Simulation summary

SevenNet-l3i5 (machine-learned potential) predicts that monoclinic Ag₄SiGeSe₂S₄ (space group #8) has a formation energy from the elements of -0.27 eV per atom. PBEsol gives monoclinic BiGaS₃ (space group #11) a formation energy from the elements of -0.47 eV per atom.